First-principles data

## reduced-density amorphous InGaZnO4 (ρ = 5.53 g cm⁻³), H atom (neighbours Ga at 1.68 Å (which has 3 O), In at 1.92 Å (4 O); nearest O at 2.67 and 2.71 Å) at an O vacancy with one H 3.2 Å away (charge 0; as H on metal; the missing O was bonded to 3 In and 1 Ga; the metals nearest to the vacant site are In at 1.9 Å, Zn at 2.1 Å, In at 2.3 Å, Ga at 3.0 Å and Ga at 3.5 Å)
LAK on r2SCAN geometries results
remark: not checked against measurements; a learned potential made the glass; this form is never the stable one in HSE06
¹H isotropic hyperfine coupling constant: 6.6 MHz
¹H hyperfine coupling tensor principal component (smallest in magnitude): 5.4 MHz
¹H hyperfine interaction along the principal axis of second-strongest coupling: 5.7 MHz
largest-magnitude eigenvalue of the ¹H hyperfine matrix: 8.7 MHz

## In-Zn-O in the amorphous phase (In:Zn at. ratio 1:1), H that isn't a hydroxyl's at an O vacancy holding one H (charge 0; with one electron trapped on metals)
r²SCAN results
remark: not checked against measurements; a learned potential made the glass; such forms are almost never the stable ones; some sites may ionize in a larger cell; some sites have a separate and much higher structure than the next lower charge's
site-averaged isotropic hyperfine constant of ¹H (6 sites): 72 MHz
minimum isotropic ¹H HFCC across 6 sites: 23 MHz
max. a_iso(¹H) over 6 sites: 244 MHz
¹H isotropic hyperfine coupling (A_iso) scatter (1σ, N = 6 sites): 85 MHz

## a-InGaZnO (In:Ga:Zn = 4:1:1), H atom (neighbours Zn at 1.59 Å (which has 3 O), In at 1.86 Å (4 O); nearest O at 2.27 and 2.51 Å) at an O vacancy with one H 2.9 Å away (charge 0; as H on metal; the missing O was bonded to 3 In and 1 Zn; the metals nearest to the vacant site are In at 2.1 Å, In at 2.2 Å, Zn at 2.3 Å, In at 2.3 Å and In at 3.6 Å)
HSE06 on r2SCAN geometries results
remark: not checked against measurements; a learned potential made the glass; it may ionize in a larger cell; this form is never the stable one in HSE06
¹H isotropic hyperfine coupling constant: 22.7 MHz
¹H hyperfine coupling tensor principal component (smallest in magnitude): 21.4 MHz
¹H hyperfine interaction along the principal axis of second-strongest coupling: 21.6 MHz
largest-magnitude eigenvalue of the ¹H hyperfine matrix: 24.9 MHz

## In-Ga-O in the amorphous phase (In:Ga at. ratio 1:1), H atom (neighbours Ga at 1.63 Å (which has 3 O), In at 1.99 Å (4 O); nearest O at 2.45 and 2.65 Å) at an O vacancy holding one H (charge 0; as H on metal; the missing O was bonded to 1 In and 2 Ga; nearest metals In at 2.1 Å, Ga at 2.1 Å, Ga at 2.2 Å, Ga at 3.1 Å and In at 3.4 Å)
LAK on r2SCAN geometries results
remark: not checked against measurements; a learned potential made the glass; this form is never the stable one in HSE06
¹H isotropic hyperfine coupling constant: 26.6 MHz
¹H hyperfine coupling tensor principal component (smallest in magnitude): 24.3 MHz
¹H hyperfine interaction along the principal axis of second-strongest coupling: 24.9 MHz
largest-magnitude eigenvalue of the ¹H hyperfine matrix: 30.7 MHz